HSE12s run on TiMnS4 (P2/m), atomically thin sheet, 2 layers finished: calculated band gap = 0.00 eV
hybrid DFT (HSE06) run on MgPb3S4 (R-3m) finished: calculated band gap = 0.84 eV
HSE03 run on Fr2Na3I5 (C2/m), (010) face, 7.4 Å film finished: calculated band gap = 3.47 eV
HSE12s run on Pd2Au6Al (C2/m), (110) face, 5.8 Å film finished: calculated band gap = 0.00 eV
hybrid DFT (HSE06) run on Sc4TiIr5 (P4/mmm), (110) surface, 8.7 Å film finished: calculated band gap = 0.00 eV
hybrid DFT (HSE06) run on BaIn3Bi (I4mm), (100) face, 9.8 Å film finished: calculated band gap = 0.00 eV
hybrid DFT (HSE06) run on TaMoB (Cmcm), (001) face, 4.7 Å film finished: calculated band gap = 0.00 eV
DFT-LDA run on Hf3Zr3CoAlIn (P-6) finished: calculated band gap = 0.00 eV
optB88-vdW run on Pd2Te3 (R-3m), (11-20) face, 4.0 Å film finished: calculated band gap = 0.00 eV
DFT (r2SCAN) run on ordered InP0.5As0.5 (P-6m2) finished: calculated band gap = 0.00 eV
DFT (r2SCAN) run on Cu6Zn5Al (Cmmm), (010) face, 6.3 Å film finished: calculated band gap = 0.00 eV
hybrid DFT (HSE06) run on NaO (P-6m2) finished: calculated band gap = 3.53 eV
DFT (r2SCAN) run on ordered Ge0.4Si0.6 (C2/c) finished: calculated band gap = 0.75 eV
DFT (r2SCAN) run on Ba2MgS2I2 (I4/mmm), (100) surface, 5.0 Å film finished: calculated band gap = 3.52 eV
MS0 run on CuCN2 (Cmcm), (100) face, 5.9 Å film finished: calculated band gap = 0.00 eV
rVV10 run on Bi3Te2Se2 (C2/m), (110) face, 8.3 Å film (remark: doubtful: the gap is so narrow that the bands may be crossed or inverted) finished: calculated band gap = 0.13 eV